- cubic Hf3TiRh4Bi4 (P-43m): AM05 (remark: doubtful) mean electronic relative permittivity 20.36, long-wavelength refractive index (mean over directions) 4.512
- orthorhombic Al3BP3As (Pmm2), (001)-plane biaxial strain: -0.75%: r²SCAN (remark: doubtful) mean electronic relative permittivity 8.535, long-wavelength refractive index (mean over directions) 2.921
- tetragonal Ag4SSe (P4mm): r2SCAN+D3(BJ) mean electronic relative permittivity 8.498, long-wavelength refractive index (mean over directions) 2.915
- tetragonal Sr2TiSnO6 (I4/m): r²SCAN mean electronic relative permittivity 4.534, long-wavelength refractive index (mean over directions) 2.129